We ran r2SCAN on the Co-Pt-Ga compound Co3Pt2Ga8 [Cmmm, No. 65] and found that its nearest neighbours (Co–Ga) is 2.41 Å and its nearest neighbours (Pt–Ga) is 2.51 Å.
When Y3AlGe3 (yttrium aluminum germanide) [Cmcm, No. 63] is calculated with r2SCAN, the nearest neighbours (Ge–Ge) is 2.61 Å, the nearest neighbours (Al–Ge) is 2.68 Å and the nearest neighbours (Y–Ge) is 2.91 Å.
When SrPd2In2 [C2/m] is calculated with r2SCAN, the nearest neighbours (Pd–In) is 2.68 Å and the nearest neighbours (Sr–Pd) is 3.21 Å.
When VCrB (vanadium chromium boride) [Pnma, No. 62] is calculated with r2SCAN, the nearest neighbours (Cr–B) is 2.12 Å and the nearest neighbours (V–B) is 2.25 Å.
We ran r2SCAN on Ca2Pd4AgSb3 (calcium palladium silver antimonide) [P-4m2, No. 115] and found that its nearest neighbours (Pd–Sb) is 2.54 Å, its nearest neighbours (Pd–Ag) is 2.67 Å and its nearest neighbours (Ca–Sb) is 3.41 Å.
We ran r2SCAN on the Ti-Ta-Al compound Ti4TaAl5 [P4/mmm, No. 123] and found that its nearest neighbours (Al–Al) is 2.82 Å, its nearest neighbours (Ta–Ta) is 2.82 Å and its nearest neighbours (Ti–Ti) is 2.82 Å.
When K2Au2PaTe4 (potassium gold protactinium telluride) [C2/m, No. 12] is calculated with r²SCAN+rVV10, the nearest neighbours (Au–Te) is 2.69 Å, the nearest neighbours (Pa–Te) is 3.14 Å and the nearest neighbours (K–Te) is 3.55 Å.
When Sc4Pd2AgIn [R-3m] is calculated with r2SCAN, the nearest neighbours (Sc–Ag) is 2.85 Å, the nearest neighbours (Sc–Pd) is 2.87 Å and the nearest neighbours (Sc–In) is 2.97 Å.
When Ni2PdSb (nickel palladium antimonide) [Pmmn, No. 59] is calculated with r2SCAN, the nearest neighbours (Ni–Sb) is 2.58 Å and the nearest neighbours (Ni–Pd) is 2.64 Å.
When Bi2CmO4Cl [P4/mmm, No. 123] is calculated with r2SCAN, the nearest neighbours (Bi–O) is 2.24 Å, the nearest neighbours (Cm–O) is 2.44 Å and the nearest neighbours (Bi–Cl) is 3.41 Å.
When Y2RhPtGa4 [Amm2] is calculated with r2SCAN, the nearest neighbours (Ga–Ga) is 2.57 Å, the nearest neighbours (Rh–Ga) is 2.59 Å, the nearest neighbours (Pt–Ga) is 2.62 Å, the nearest neighbours (Y–Rh) is 2.90 Å and the nearest neighbours (Y–Pt) is 2.92 Å.
We ran r²SCAN+rVV10 on BaAgSb (barium silver antimonide) [R3m, No. 160] and found that its nearest neighbours (Ag–Sb) is 2.79 Å and its nearest neighbours (Ba–Ag) is 3.10 Å.
We ran r²SCAN+rVV10 on C28H30N4NiO8 [P-1, No. 2] and found that its nearest neighbours (H–O) is 0.97 Å, its nearest neighbours (N–H) is 1.02 Å, its nearest neighbours (H–C) is 1.08 Å, its nearest neighbours (C–O) is 1.25 Å, its nearest neighbours (N–C) is 1.33 Å and its nearest neighbours (C–C) is 1.38 Å.
When LaNiAs [I41md] is calculated with r2SCAN, the nearest neighbours (Ni–As) is 2.38 Å and the nearest neighbours (La–Ni) is 3.13 Å.
We ran r2SCAN on the W-Al compound W2Al5 [P4/mbm, No. 127] and found that its nearest neighbours (Al–Al) is 2.68 Å and its nearest neighbours (W–Al) is 2.69 Å.
When LiRhO2 (lithium rhodium oxide) [Fd-3m, No. 227] is calculated with r2SCAN, the nearest neighbours (Rh–O) is 2.06 Å and the nearest neighbours (Li–O) is 2.18 Å.
When V2CoRhGe2 (vanadium cobalt rhodium germanide) [Pm, No. 6] is calculated with r2SCAN, the nearest neighbours (V–Co) is 2.33 Å, the nearest neighbours (Co–Ge) is 2.35 Å and the nearest neighbours (V–Rh) is 2.44 Å.
We ran r2SCAN on the Ti-Ta-Al compound TiTa2Al2 [P4/mbm, No. 127] and found that its nearest neighbours (Al–Al) is 2.49 Å, its nearest neighbours (Ta–Al) is 2.63 Å and its nearest neighbours (Ti–Al) is 2.75 Å.
When Rb3Ag2NiBr9 (rubidium silver nickel bromide) [P-3m1, No. 164] is calculated with r²SCAN+U+rVV10, the nearest neighbours (Ni–Br) is 2.54 Å, the nearest neighbours (Ag–Br) is 2.65 Å and the nearest neighbours (Rb–Br) is 3.69 Å.
When the V-Fe-Ir compound V3FeIr6 [P2_1/m, No. 11] is calculated with r2SCAN, the nearest neighbours (Fe–Ir) is 2.60 Å, the nearest neighbours (V–Ir) is 2.62 Å and the nearest neighbours (Ir–Ir) is 2.65 Å.
When Ba2Ag2F7 (barium silver fluoride) [C2/m, No. 12] is calculated with r2SCAN, the nearest neighbours (Ag–F) is 2.20 Å and the nearest neighbours (Ba–F) is 2.52 Å.
We ran r²SCAN+U on V3(P2O7)2 [P2_1/c, No. 14] and found that its nearest neighbours (P–O) is 1.49 Å and its nearest neighbours (V–O) is 1.94 Å.
We ran r2SCAN on Sm5Ru19P12 [P-62m] and found that its nearest neighbours (Ru–P) is 2.26 Å, its nearest neighbours (Sm–P) is 2.99 Å and its nearest neighbours (Sm–Ru) is 3.04 Å.
We ran r2SCAN on Nd2MoO4(SeO3)2 [P-1] and found that its nearest neighbours (Se–O) is 1.68 Å, its nearest neighbours (Mo–O) is 1.75 Å and its nearest neighbours (Nd–O) is 2.41 Å.
We ran r2SCAN on the Mo-Ni-Au compound MoNi2Au [P4/mmm, No. 123] and found that its nearest neighbours (Mo–Ni) is 2.59 Å and its nearest neighbours (Au–Au) is 2.69 Å.
When NaNpF6 (sodium neptunium fluoride) [Fm-3m, No. 225] is calculated with r2SCAN, the nearest neighbours (Np–F) is 2.07 Å and the nearest neighbours (Na–F) is 2.28 Å.
When the Cu-Au-Al compound Cu2AuAl2 [C2/m, No. 12] is calculated with r2SCAN, the nearest neighbours (Cu–Al) is 2.55 Å and the nearest neighbours (Au–Al) is 2.67 Å.
When the Ca-Zn-Al compound Ca5Zn4Al [P4/mmm, No. 123] is calculated with r2SCAN, the nearest neighbours (Ca–Zn) is 3.15 Å and the nearest neighbours (Ca–Al) is 3.21 Å.
We ran r2SCAN on Cr5C2 (chromium carbide) [C2/c, No. 15] and found that its nearest neighbours (Cr–C) is 2.03 Å.
When the Fe-Co-Pt compound FeCo4Pt [P6/mmm, No. 191] is calculated with r2SCAN, the nearest neighbours (Co–Co) is 2.34 Å and the nearest neighbours (Fe–Pt) is 2.52 Å.
We ran r2SCAN on the Sc-Ru-Pd-In compound Sc3Ru2PdIn3 [P-62m, No. 189] and found that its nearest neighbours (Pd–In) is 2.71 Å, its nearest neighbours (Ru–In) is 2.77 Å and its nearest neighbours (Sc–Ru) is 2.88 Å.
When NiIrCl6 (nickel iridium chloride) [P-31c, No. 163] is calculated with r²SCAN+U+rVV10, the nearest neighbours (Ir–Cl) is 2.32 Å and the nearest neighbours (Ni–Cl) is 2.39 Å.